Computed values

Task: estimate the MN15-L result for tetragonal MgSn<sub>2</sub>S<sub>3</sub> (magnesium tin sulfide) [I4/mmm, #139].
Answer: hole mass (harmonic mean over directions) 0.184 m_e

Q: What does r2SCAN+D3(BJ)-ATM give for AgIrS2 [P-3m1]?
A: The hole mass (harmonic mean over directions) is 0.408 m_e.

Q: What does r2SCAN meta-GGA give for cubic AlAsO<sub>4</sub> (aluminum arsenate) [F-43m, #216] (remark: doubtful)?
A: The hole mass (harmonic mean over directions) is 1.784 m_e.

Q: What does r2SCAN meta-GGA give for monoclinic Cd<sub>2</sub>HgZnTeSe<sub>2</sub>S [Pm, #6] (remark: doubtful)?
A: The hole mass (harmonic mean over directions) is 0.524 m_e.